DFT results

BiCu<sub>4</sub>O<sub>3</sub> (space group P-1, no. 2) / r2SCAN+rVV10 / volume: 13 Å³ per atom
MnFeAl<sub>2</sub> (space group P4/mmm, no. 123), no spin / r²SCAN / calculated energy gap: 0.0 eV